{"formula": "Ca2Ni12P7", "sg": "P-6", "case": "Mg_Ca (15-fold site), site fraction 1/4", "xc": "HSE", "substitution energy E_sub [eV]": 1.2}
{"formula": "Mg2TiIn3S8", "sg": "R-3m", "xc": "GGA-PBEsol", "lattice parameter a [Å]": 7.558, "c [Å]": 18.34}
{"formula": "Ta3Sn", "sg": "Pm-3n", "case": "Cu_Sn, site fraction 1/8", "xc": "GAM", "density of states N(E) averaged over approximately E_F ± 0.4 eV [states/eV per atom]": 1.043}
{"formula": "Ca5AuSi2", "sg": "Fmmm", "case": "Na_Ca (site 2 of 3), site fraction 1/20", "xc": "HSE", "substitution energy E_sub [eV]": 1.0}
{"formula": "Rb2CaZn2Se2S2", "sg": "Cm", "xc": "GGA-PBEsol", "remark": "doubtful", "harmonic average of the effective mass of holes over crystal directions [mₑ]": 0.795}
{"formula": "HfRuFeGa", "sg": "F-43m", "xc": "SevenNet-l3i5 (machine-learned potential)", "Voigt–Reuss–Hill shear modulus [GPa]": 32.12, "VRH Young's modulus [GPa]": 89.68, "elastic tensor component C11 [GPa]": 168.7, "elastic tensor component C12 [GPa]": 131.5, "elastic tensor component C44 [GPa]": 46.34, "isotropic Poisson ratio (VRH)": 0.396}
{"formula": "InNH5OF4", "sg": "P-1", "case": "neutral H vacancy (site 2 of 5), 24-atom cell, from the pure elements", "xc": "PBEsol+D3(BJ)", "remark": "doubtful: it includes the strain energy of another functional's geometry", "formation energy [eV]": 3.8}
{"formula": "CsCu2Cl2I", "sg": "P2_1/m", "case": "(100) face, 7.1 Å thick film", "xc": "HSE12s", "EA [eV]": 1.9}
{"formula": "SnGe2Te6", "sg": "C2/c", "case": "(110) face, 8.7 Å thick film", "xc": "DFT-LDA", "remark": "doubtful: it includes the strain energy of another functional's geometry", "E_surf [J m⁻²]": 0.3}
{"formula": "ordered Ta0.5Nb0.5P", "sg": "Pc", "case": "O_P (next to 1 Nb and 5 Ta), site fraction 1/16", "xc": "HSE", "substitution energy E_sub [eV]": 0.5}
{"formula": "MgIrRhAl", "sg": "F-43m", "case": "(110) face, 6.4 Å thick film", "xc": "GGA-PBEsol", "electron work function [eV]": 4.6}
{"formula": "CaMgP2Se6", "sg": "R3", "case": "freestanding sheet, N = 4 layers", "xc": "r2SCAN+rVV10", "ionisation energy [eV]": 6.5}
{"formula": "orthorhombic perovskite calcium iridate", "xc": "DFT-LDA", "density of states N(E) averaged over approximately E_F ± 0.4 eV [states/eV per atom]": 0.593}
{"formula": "scheelite-type BaMoO4", "sg": "I41/a", "case": "Fe substituting for Mo, 1 in 4", "xc": "PBEsol+U", "total magnetic moment per cell [Bohr magnetons]": 1.999, "maximum spin magnetic moment on a single atom [Bohr magnetons]": 1.563}
{"formula": "cadmium(II) fluoride", "sg": "P4_2/mnm", "case": "(110) face, 10.8 Å thick film", "xc": "GGA-PBEsol", "ionisation energy [eV]": 7.9, "expt.": "CdF2 (Fm-3m): ionisation energy 11.7 eV (photoemission threshold, Ar-sputtered and annealed surface, UPS)"}
{"formula": "CuIn", "sg": "P63/mmc", "case": "neutral B interstitial, 24-atom cell", "xc": "r²SCAN", "largest displacement of a host atom [Å]": 2.425}